Simulation summary

compound  symmetry  system  theory  remark  result
added sodium atom in amorphous SiO2 of normal density made by bond switching  -  charge state +1, E_F at midgap, averaged over the lowest-energy site of each cell  HSE06 on r2SCAN geometries  not checked against measurements; the glass is a bond-switching model  solution energy relative to a free Na atom -3.00 eV
CF2 adsorbed on Si(110), with one H on each top Si atom  -  coverage 0.80 per nm², intact  ωB97M-V//r2SCAN+rVV10  not checked against measurements; at best metastable, as a reacted form is lower in r2SCAN+rVV10; a bond of the surface opens  adsorption energy (negative if bound) 0.10 eV
niobium-doped R3m InGaZnO4 with a dopant concentration of 1.4×10²¹ cm⁻³ (11.1% of the zinc sites)  -  ordered uncharged dopants in a crystal with separate gallium and zinc layers, r2SCAN-optimized lattice of the undoped material, spin-orbit effects ignored  TASK on r2SCAN geometries  the same calculation in HSE06 missed its lab check; the Fermi level is uncertain  Fermi energy E_F above the valence-band maximum (VBM) 4.072 eV; shift of the absorption edge to higher energy 1.410 eV
a 2-atom Ta cluster on Al(111)  -  lowest form found, including any reaction with the surface  r2SCAN+rVV10  this method missed its lab check; includes a reaction with the surface  island binding energy per atom with respect to well-separated adatoms (> 0 if bound) 1.31 eV; E_(N−1) + E_1 − E_N (adsorbed clusters and isolated adatom) 2.63 eV; formation energy per atom with respect to bulk metal 2.69 eV; per-atom atomization energy of the supported cluster, to free atoms and the bare surface 5.61 eV
Mo_4 on ML 1T-HfS2  -  non-reacted adsorption configuration  rev-vdW-DF2  the same calculation in r2SCAN+rVV10 missed its lab check; rests on an intact structure that is metastable against reacting with the surface; the flat form isn't level  energy of the heaped or upright form less the flat-lying form -0.61 eV
low-cristobalite SiO2 (101) facet terminated by single silanols at 4.9/nm²  -  surface O atom (bonded to Si, and to Zr of the adsorbate; 0.3 Å below the adsorbate-free surface's top heavy atom) beside the adsorbed product of the step O-Zr(C5H5)(NMe2)2* + H → O-Zr(C5H5)(NMe2)* + HNMe2 (earlier: ZrCp(NMe2)3 binds at O-H and loses NMe2 as HNMe2), adsorbate coverage of 0.61 per nm²  r2SCAN ΔSCF on r2SCAN+rVV10 geometries  its lab check passed, but had no case like this; the product may have lower forms  O 1s XPS binding energy referred to the vacuum level of the surface before adsorption and calibrated to a single measured peak 536.26 eV; O 1s binding energy shift relative to the substrate peak -1.71 eV; initial-state component of the O 1s binding energy shift with respect to the substrate line -0.96 eV; O 1s final-state shift vs. the substrate line -0.75 eV
Ge dangling bond with two Ge and one O back bonds near the Ge(001)/GeO2 interface  -  0.9 Å into the Ge from interface 1, total charge 0, reaction: Ge-H + HF → Ge-F + H2  DFT-r2SCAN  one path at one site in one model; not checked against measurements  forward activation energy 1.57 eV; reverse reaction barrier 1.65 eV; energy of the final state relative to the initial state -0.08 eV
a-In–Ga–Zn–O with cation ratio In:Ga:Zn = 1:3:2  -  Ga atom (bonded to 4 O; 2.59 Å from the defect) at an O vacancy (charge 0; the missing O was bonded to 1 In, 1 Ga and 1 Zn; nearest metals Zn at 1.7 Å, In at 2.0 Å, Ga at 2.6 Å, Zn at 3.2 Å and Ga at 3.6 Å)  LAK on r2SCAN geometries  such values missed their lab check; a learned potential made the glass  ⁷¹Ga quadrupole coupling C_Q (eQV_zz/h) 19.8 MHz
dissociative (e,2e) reaction of gas-phase ZrCl(OH)3 leading to neutral Zr(OH)3 and the Cl⁺ ion  -  -  B2GP-PLYP-D3(BJ)//ωB97X-D3(BJ)  not checked against measurements  0 K thermochemical limit for the reaction 18.04 eV
TiSi2  Fddd  Ge migration by the interstitial mechanism, axes a < b < c  optB86b-vdW on r2SCAN geometries  not checked against measurements  E_m along [100] 0.65 eV; activation energy for migration in three dimensions 0.89 eV; E_sol of Ge at the highest saddle point (μ_Ge = E_bulk) 3.22 eV
nonpolar o-phase (Pbcn) HfO2 (111) film with 5 layers of metal ions and vacuum on both sides  -  planes indexed using lattice constants 4.9, 5.7, 5.2 Å, after adsorption of 1 HF on each face of the 48 Å² cell  PBEsol on r2SCAN+rVV10 geometries  not checked against measurements  E_surf (mean of both faces, relative to the crystal and free HF at 0 K) 0.6 J/m²; energy above the monoclinic bulk (space group P21/c), with HF referenced to the free molecule at 0 K 302.0 meV per cation; parent bulk phase energy with the monoclinic (P21/c) bulk set to zero 133.1 meV per cation; total-energy change on adsorption per HF added to the pristine slab (negative if stabilizing) -2.429 eV
the reaction SiHCl2* → SiHCl* + Cl* on Ni/Si-terminated NiSi(111)  -  -  r2SCAN+rVV10//rev-vdW-DF2  not checked against measurements  ΔE_rxn (species adsorbed separately) -0.65 eV
the gas-phase reaction SeBr → Se + Br  -  -  PBE0-D3(BJ)  -  BDE at 298 K 235.9 kJ/mol; ΔrS(298 K, 1 bar) 95 J/(mol K)
aqueous conversion of [Sn(C2H3N3)(H2O)3]²⁺ (distorted seesaw, singlet, ligand bound by 1 ring N, protonated at ring N) to [Sn(C2H3N3)(H2O)2]²⁺ (trigonal pyramidal, singlet, ligand bound by 1 ring N, protonated at ring N)  -  balanced by liquid water; ligand, in any protonation state: 1,2,4-triazole  r2SCAN-D4/SMD//B3LYP-D4 with no outer waters  not checked against measurements  ΔG° at 25 °C 13.9 kJ/mol
B2 YCd  Pm-3m, No. 221  structure optimized with r2SCAN  LAK  -  Sharvin conductance per unit area through the (001) plane 0.529 ×10¹⁵ S/m²; Sharvin conductance per unit area through the (110) plane 0.593 ×10¹⁵ S/m²; Sharvin conductance per unit area through the (111) plane 0.601 ×10¹⁵ S/m²
elementary step CH2CN* + * → CHCN* + H* on NiSi2(111) with Si termination  -  -  harmonic transition-state theory on r2SCAN+rVV10//rev-vdW-DF2  the same calculation in rev-vdW-DF2 missed its lab check on barriers  log10 of the forward rate constant in s⁻¹ at 200 °C 0.8; log10 of the forward rate constant in s⁻¹ at 300 °C 2.9; log10 of the forward rate constant in s⁻¹ at 400 °C 4.4; log10 of the site-normalized backward rate constant in s⁻¹ at unit coverages, 300 °C 4.2